BiGa2O5 (No. 14) by r2SCAN+rVV10 -> net spin moment 0.0 μ_B/atom